Simulation summary

With DFT-HSE06, we obtain for S on N's site next to a vacancy of Ga in wurtzite GaN [P63mc] (charge -1, spin 1/2, about C1 symmetry, nucleus: Ga with 4 N at 1.92 to 1.95 Å, 1.94 Å from the atom with the most spin) a quadrupole coupling eQVzz/h of ⁶⁹Ga of 12.4 MHz, a field-gradient asymmetry η of 0.88, a net spin on the atom (in its Voronoi cell) of -0.003 electrons, a net s spin on the atom (in its PAW sphere) of -0.005 electrons, a net p spin on the atom (in its PAW sphere) of -0.011 electrons and a net d spin on the atom (in its PAW sphere) of 0.010 electrons.

Calculations on TaBr$_{5}$ on C$_{2}$H$_{5}$-covered, Al-terminated Al$_{3}$Ta(110) (C$_{2}$H$_{5}$ coverage 5.0 nm⁻²) (slab cell with a surface area of 1.4 nm²) with optB88-vdW//rev-vdW-DF2 (remark: the same calculation in rev-vdW-DF2 missed its lab check on clean surfaces; it binds differently on the clean surface) yield a change in adsorption energy from the clean surface (positive if weaker) of 1.64 eV.

Calculations on atomic P on the Si-terminated hexagonal MoSi2(10-11) surface (1.4 P atoms/nm², most stable site) with rev-vdW-DF2 (remark: this method missed its lab check on pure metals) yield an adsorption energy (P taken from gaseous PH3 minus 3/2 H2, negative if exothermic) of -1.38 eV.

With DFT-PBEsol, we obtain for the band of the O-H stretch of weakly hydrogen-bonded OH bonded to Si (the lower in wavenumber of 2 such; 2 modes per cell) at the reacting site before the step O-H* + SiMe3(OEt) → O-SiMe2(OEt)* + CH4 on α-cristobalite SiO2(101) with 4.9 single silanols per nm² (1.6 nm² cell) (remark: such values missed their lab check in r2SCAN+rVV10) a harmonic wavenumber (intensity-weighted mean) of 3491 cm-1.

With r2SCAN+rVV10, we obtain for an antiparallel bilayer of CdI2-type ZnBr2 on PtSe2 sliding from AbC AcB to AbC BaC stacking (sites labeled bottom to top, uppercase for anions and lowercase for cations, strained to the same lattice parameter) (remark: not checked against measurements) a lattice constant of 3.701 Å, a biaxial strain of the PtSe2 layer of 0.36 %, a biaxial strain of the CdI2-type ZnBr2 layer of -0.63 %, a change in the electrostatic potential step (vacuum above minus below) of -72.6 mV, a switchable 2D polarization (half the magnitude of the change in the vertical dipole per area) of 0.321 pC/m and an interlayer binding energy (in AbC BaC stacking) of 14.94 meV/Å².

Calculations on substitutional Pt complexed with an O interstitial in diamond cubic Si [No. 227] (ground-state structure at each charge state q) with DFT-HSE06 (remark: a charge isn't stable at this strain) yield a change in formation energy at -2% biaxial strain in the (001) plane in the most favourable orientation (charge -1, Fermi level at the valence band top) of -163 meV.

Calculations on the reaction AlCH3(g) + H* → AlH(CH3)* (insertion in a surface bond) at a surface Al atom on H-covered AlN(0001) (H on three top atoms in four, 1.00 nm² cell) with transition-state theory on ωB97M-V//r2SCAN+rVV10 (remark: not checked against measurements) yield a log10 of the rate constant of crossing the barrier in s⁻¹ (from the adsorbed state, 1100 °C) of 7.5, a log10 of the rate constant of crossing the barrier in s⁻¹ (from the adsorbed state, 1350 °C) of 8.4 and a log10 of the rate constant of crossing the barrier in s⁻¹ (from the adsorbed state, 1600 °C) of 9.0.

Calculations on the Pt(001)/PbTiO$_{3}$(001)/SrRuO$_{3}$(001) capacitor, listed top to bottom, with SrO-ended SrRuO$_{3}$ and tetragonal P4mm PbTiO$_{3}$, in short circuit (17 cation planes, TiO$_{2}$-terminated, cubic perovskite SrRuO$_{3}$ and fcc Pt electrodes strained to the film, abrupt single-domain model, P down after spontaneous switching from P up) with LDA on r2SCAN+rVV10 geometries (remark: the same calculation in HSE06 missed its lab check; carriers spilled into the film in r2SCAN+rVV10, so barriers and fields reflect a pinned band edge, not the interface) yield an electron barrier (interface that the polarization points away from) of 0.54 eV, an electron barrier (interface that the polarization points toward) of -0.30 eV, a hole barrier (interface that the polarization points away from) of 1.05 eV and a hole barrier (interface that the polarization points toward) of 1.89 eV.